Computed values

## MgV2O4 in C2/c
r2SCAN+U results
energy separation to the next valence band of the same spin: 0.09 eV

## ScPt2Si2 in P4/nmm
DFT (r2SCAN) results
average Sc Bader charge: 1.66 e
average Pt Bader charge: -1.85 e
average Si Bader charge: 1.02 e

## In3VO7 in Cmcm
DFT (r2SCAN) results
modulus of elasticity in shear: 68.8 GPa
E: 182 GPa
Poisson's ratio ν: 0.32
ρ_calc: 6.40 g/cm^3
B: 158 GPa
universal anisotropy index (5G_V/G_R + K_V/K_R − 6): 2.1

## C12H16N2OS in P-1
r2SCAN+rVV10 results
average QTAIM atomic volume of C: 9.4 Å³
average QTAIM atomic volume of H: 6.3 Å³
average QTAIM atomic volume of O: 17.3 Å³
average QTAIM atomic volume of N: 13.0 Å³
average QTAIM atomic volume of S: 32.1 Å³